First-principles data

Crystal	Space group	Theory	Calculated E_g (direct) [eV]	Bandgap calculated with spin–orbit coupling (SOC) [eV]
triclinic C₁₂H₃₂O₂₂Yb₂	P1̄	r2SCAN+rVV10	0.99	0.79